Calculated properties

Formula; Symmetry; System; Theory; Remark; Result; experimental value
NbMo2CN2; Amm2; -; HSE; -; calculated band gap Eg 0.0 eV; -
BeO; P42/mnm; (110) plane strained biaxially by +4.5%; r2SCAN+D3(BJ); without LO-TO splitting; maximum zone-center phonon frequency (no LO-TO splitting) 944 cm-1; unstrained BeO (bromellite, P63mc): highest zone-centre phonon 1097 cm⁻¹ (Raman)
Cd5PbSSe5; R3; on the lattice of Cd5HgSSe5; r²SCAN; "doubtful: a control may not isolate what it is meant to, or may not be quite as described; without LO-TO splitting"; maximum zone-center phonon frequency (no LO-TO splitting) 271 cm-1; -
Cd2Zn4TeSSe4; P1; -; DFT-LDA; -; conduction-band effective mass 0.08 m₀; -
fluorite-type NiSi2; -; uniaxial [110] strain of +3%; optB88-vdW; -; calculated band gap Eg 0.0 eV; -
CdHg2SeTe2; P3m1; -; Stillinger-Weber (force field); -; "polycrystalline shear modulus in the Voigt-Reuss-Hill approximation 17.44 GPa; isotropic Young's modulus in the Voigt–Reuss–Hill (VRH) scheme 46.36 GPa; single-crystal elastic constant C11 71.08 GPa; single-crystal elastic constant C12 33.96 GPa; single-crystal elastic constant C13 30.95 GPa; single-crystal elastic constant C33 72.37 GPa"; -
perovskite KMgF3; -; -; HSE; -; calculated min. direct gap 9.764 eV; -
Si3CSn2; Imm2; (100) plane strained biaxially by +0.75%; r²SCAN; -; "density of states within about 0.2 eV of the Fermi energy 0.135 states/eV per atom; strain energy 1.302 meV atom⁻¹; mean in-plane stress σ∥ (positive = tensile) 1.268 GPa"; -
Re3Ga; Fm-3m; -; HSE; -; bulk modulus B 330 GPa; -
ZnCd5Te6; P31m; -; r²SCAN; -; volume 34 Å3/atom; -
Sr4AsP11; P1; -; GGA-PBEsol; -; E_form -0.6 eV per atom; -
Mg6In2N; Fm-3m; -; PET-OMAD-S (machine-learned potential); -; bulk modulus B 50 GPa; -